DFT results

Crystal & Space group & Case & Method & Result & experiment \\
\hline
niobium subnitride (Nb$_{2}$N) & I4$_{1}$/amd, No. 141 & in the unit cell of Mo$_{2}$N & HSE06 & calculated band gap 0.0 eV & unstrained Nb2N (phase not stated): band gap 0 eV (a metal, no gap) \\
Al3 Co1 W2 & R-3m, No. 166 & (0001) in-plane biaxial strain of +3%, no out-of-plane cell relaxation & LDA & density of states within about 0.2 eV of the Fermi level 0.324 states/eV per atom & - \\
Ag2UO4 & I4/mmm & - & TASK & calculated band gap 1.8 eV & - \\
Cr1 Hf1 Na1 Te4 & Cm, No. 8 & ferromagnetic (110) sheets with alternating magnetization & r²SCAN & largest spin moment on one atom 3.260 μB; energy relative to the ferromagnetic start 25.04 meV per Cr atom & - \\